Calculated properties

Ti2CoPd in P4/mmm, (110) surface, 5.9 Å film
functional: EAM (force field)
surface energy per unit area: 1.59 J/m^2

Ge2NiTi(100) slab in P4/nmm, 11.0 Å thick film
functional: HSE06 hybrid DFT
remark: doubtful: it includes the strain energy of another functional's geometry
surface energy per unit area: 1.77 J/m^2

GaLa3MnS7 in P63, O_i (q = 0) defect, 24-atom host supercell, chemical potentials taken from the elemental phases
functional: r2SCAN meta-GGA
remark: not the ground state
E_form: -0.68 eV

Ir3Ni in Pmmm
functional: r2SCAN meta-GGA
density of states within about 0.2 eV of the Fermi energy: 1.079 states/eV per atom
avg. Fermi velocity v_F: 3.561 10⁵ m/s

LaNiO3 in R-3c, Fe_Ni defect, 1-in-8 replacement
functional: HSE06 hybrid DFT
spin polarization ratio near the Fermi energy: 100 %
net spin magnetisation per cell: 12 μ_B

Al4In2P5Sb in P3m1, Al_i (q = 0) defect, simulation box of 36 atoms
functional: HSE06 hybrid DFT
computed gap between the highest occupied and lowest unoccupied levels: 0.000 eV

MgSc4Ag5 in P4/mmm
functional: PET-OMat-S (machine-learned potential)
remark: without LO-TO splitting
highest phonon wavenumber at q = 0 (without LO–TO splitting): 212 1/cm

Ag3Al5 in P1, V_Al (q = 0) defect (site 5 of 5), Ag-rich limit, 32-atom supercell
functional: r2SCAN+D4+SOC
E_form: 1.08 eV

Y8CGe3Te4 in R-3m, neutral Te vacancy (site 2 of 2), 32-atom cell
functional: HSE06 hybrid DFT
remark: doubtful: the moment doesn't fit the electron count, so bands are partly filled on this k-mesh
computed gap between the highest occupied and lowest unoccupied levels: 0.000 eV
net spin magnetisation per cell: 1 μ_B
maximum site-projected spin moment: 0.035 μ_B

GeMg4Rh2Sn in P-6m2
functional: AM05
density of states within about 0.2 eV of the Fermi energy: 0.355 states/eV per atom

CoFe3Ni3Pt in P4mm
functional: v2-sregTM
density of states within about 0.4 eV of the Fermi energy: 0.830 states/eV per atom
spin polarization ratio near the Fermi energy: -41.64 %
maximum site-projected spin moment: 2.759 μ_B

CaMnGe2O7 in C2, Cl substituting for O (site 2 of 4), 1 in 21
functional: BEEF-vdW
net spin magnetisation per cell: 9.999 μ_B
maximum site-projected spin moment: 3.520 μ_B